Calculated properties

With r2SCAN, we obtain for the cesium tungsten oxide Cs2WO4 [I-42m, #121] a lowest optical phonon at the zone centre (negative if imaginary) of 18.25 cm⁻¹, a mean electronic relative permittivity of 2.096, a long-wavelength refractive index (mean over directions) of 1.448 and a birefringence (extraordinary less ordinary index) of -0.001.
Calculations on SrMoF6 [P312] (-0.8% biaxial strain in the (11-20) plane) with HSE06 yield a lowest optical phonon at the zone centre (negative if imaginary) of 59.41 cm⁻¹.
With vdW-DF, we obtain for H [Pa-3, #205] a lowest optical phonon at the zone centre (negative if imaginary) of -98.40 cm⁻¹.
With PBEsol, we obtain for intermetallic TiAgZnIn [P4mm, #99] a lowest optical phonon at the zone centre (negative if imaginary) of 82.47 cm⁻¹, a resistivity from phonons at 300 K (in the basal plane) of 18.91 μΩ cm, a resistivity from phonons at 300 K (along c) of 24.06 μΩ cm, an electron-phonon coupling constant λ of 0.263 and an electrons' mean free path at 300 K of 7.625 nm.
With PBEsol, we obtain for the strontium calcium zinc sulfide SrCaZnS3 [C2/c, #15] a lowest optical phonon at the zone centre (negative if imaginary) of -139.1 cm⁻¹, a mean electronic relative permittivity of 6.363 and a long-wavelength refractive index (mean over directions) of 2.522.
Calculations on intermetallic AgLa2Y [P4mm, #99] with PBEsol yield a lowest optical phonon at the zone centre (negative if imaginary) of 61.74 cm⁻¹.
Calculations on ordered Cd0.4Zn0.6S0.8Se0.2 [I-4m2, #119] with r2SCAN+D4 yield a lowest optical phonon at the zone centre (negative if imaginary) of 33.07 cm⁻¹, a mean electronic relative permittivity of 5.731 and a long-wavelength refractive index (mean over directions) of 2.394.
With PBEsol, we obtain for ordered Sc0.875Al0.125N [P4/mmm, #123] a lowest optical phonon at the zone centre (negative if imaginary) of -31.65 cm⁻¹.